Simulation summary

| Compound | Symmetry | System | Functional | Result |
|---|---|---|---|---|
| Ca3MnN3 (111) surface | Cmcm | outermost layer Ca, subsurface Ca and N, from the bulk band edges | r2SCAN meta-GGA | ionisation energy 2.85 eV |
| Ca2Cu2Ga (101) surface | Immm | outermost layer a half-occupied layer of Cu, subsurface Ca | r2SCAN meta-GGA | E_surf 0.98 J/m^2 |